r²SCAN run on MnRhGe (P63/mmc) finished: rigidity modulus = 45 GPa, Young's modulus E = 124 GPa
r²SCAN+rVV10 run on YGa(BO₃)₂ (C2) finished: rigidity modulus = 44 GPa, Young's modulus E = 116 GPa
r²SCAN+rVV10 run on LiCa2BiO (P4/mmm) finished: rigidity modulus = 48 GPa, Young's modulus E = 114 GPa
r²SCAN run on VCo₃Zn₂ (P3̄m1) finished: rigidity modulus = 87 GPa, Young's modulus E = 222 GPa